First-principles data

| Formula | Space group | System | Method | Remark | γ_surf [J/m2] |
|---|---|---|---|---|---|
| β-W-type Nb3In (211) | - | - | r2SCAN | - | 1.9 |
| Ti4Cr2InGe (100) | P-4m2 | - | r2SCAN | - | 1.7 |
| Ni2Pd4CuAg (102) | P4/mmm | - | r2SCAN | - | 1.6 |
| CoPd5Ge3 (102) | Amm2 | - | r2SCAN | - | 1.2 |
| Cs2AgInCl6 double perovskite (111) | - | - | r2SCAN | may be polar | 0.4 |
| Nb2WCoB3 (170) | Cmcm | - | r2SCAN | - | 3.5 |
| Mo2S7 (0001) | P3 | - | r²SCAN+rVV10 | - | 0.1 |
| Be2SiO4 | I-4 | (110) surface | r2SCAN | - | 1.2 |
| orthorhombic FeGaO3 (001) | - | - | r²SCAN+U | may be polar | 1.9 |
| Ti2P (031) | Pnnm | - | r2SCAN | - | 2.1 |
| Na6Cd2O2(O2)3 (0001) | P-6m2 | - | r²SCAN+rVV10 | may be polar | 0.8 |
| Nb5As4 | I4/m | (210) surface | PBEsol | - | 1.4 |